DFT results

* V3Hf2Ta3C8 in P2/m: DFT-PBEsol density 11.44 g/cm³, mean distance to the nearest neighbour 2.150 Å, lattice constant a 5.359 Å, lattice constant b 3.097 Å, lattice constant c 10.21 Å, β of the conventional cell 100.1 °
* rhombohedral MgCdSe$_{2}$ in R$\bar{3}$m: DFT (r2SCAN) density 5.613 g/cm³, mean distance to the nearest neighbour 2.773 Å, lattice constant a 3.950 Å, lattice constant c 19.35 Å, shortest distance from Cd to another atom 2.835 Å